Computed values

DFT (r2SCAN) run on Al3Ga3Hf2 (space group Pmmm, no. 47) finished: avg. Bader charge (Hf) = 1.03 e, avg. Bader charge (Ga) = -0.87 e, avg. Bader charge (Al) = 0.19 e
r2SCAN+rVV10 run on Na3Pb2PaSe6 (space group C2/m) finished: avg. Bader charge (Na) = 0.86 e, avg. Bader charge (Pb) = 0.96 e, avg. Bader charge (Pa) = 2.17 e, avg. Bader charge (Se) = -1.11 e
r2SCAN+U+rVV10 shifted to the HSE06 gap run on CrSr2O3Br (space group P4/nmm, no. 129) finished: index of refraction at 589 nm for light polarized perpendicular to the c-axis = 1.98, refractive index for 589 nm light polarised parallel to the c-axis = 2.00
DFT (r2SCAN) run on Sc2Ir6C (space group Fm-3m) finished: reflectance at a wavelength of 450 nm = 59 %, reflectance at a wavelength of 550 nm = 54 %, reflectance at a wavelength of 633 nm = 50 %, reflectance at a wavelength of 650 nm = 49 %